When cubic perovskite caesium germanium bromide is calculated with DFT (PBEsol), the electron effective mass m* is 0.08 m0.

We ran DFT (PBEsol) on NaBiTi2O6 (P4/mmm) (remark: doubtful) and found that its electron effective mass m* is 0.67 m0.

When indium aluminum nitride (InAl₂N₃) (Cc) ((001) in-plane biaxial strain of -1.5%) is calculated with DFT (PBEsol), the electron effective mass m* is 0.24 m0.

When monoclinic lithium metazirconate (C2/c) ((001) in-plane biaxial strain of +1%) is calculated with RPBE, the electron effective mass m* is 0.78 m0.

When scandium gallium aluminum oxide (Sc₂GaAlO₆) (P-6m2) ((0001) in-plane biaxial strain of -3.6%) is calculated with PW91, the electron effective mass m* is 0.58 m0.

We ran GFN1-xTB (tight binding) on β-silicon nitride ((10-10) in-plane biaxial strain of -0.5%) and found that its electron effective mass m* is 1.25 m0. Experimentally, Si3N4 (amorphous) has an electron mass of 0.5 m_e (film, approximate value).

When WMo3S8 (P-6m2) (+1.5% uniaxial strain along [11-20], other dimensions held) is calculated with GFN1-xTB (tight binding) (remark: doubtful: it relaxed to a cell whose proportions differ from the given one's by over 8%), the electron effective mass m* is 0.85 m0.

We ran r²SCAN+rVV10 on anatase (titania) and found that its electron effective mass m* is 0.61 m0. Experimentally, it has an electron mass of 1 m_e (anatase, approximate).

We ran DFT (LDA) on h-BN (P63/mmc) (-3% uniaxial strain along [11-20]) and found that its electron effective mass m* is 0.51 m0.

We ran DFT (r2SCAN) on potassium tantalum niobium oxide (K₃TaNb₂O₉) (Amm2) ((100) in-plane biaxial strain of +3%) and found that its electron effective mass m* is 0.62 m0.

When SnGe₅N₈ (R-3m) ((11-20) in-plane biaxial strain of -0.8%) is calculated with DFT (r2SCAN), the electron effective mass m* is 0.20 m0.

We ran DFT (PBEsol) on Al4N3F3 (C2) (+2% biaxial strain in the (001) plane) and found that its electron effective mass m* is 0.32 m0.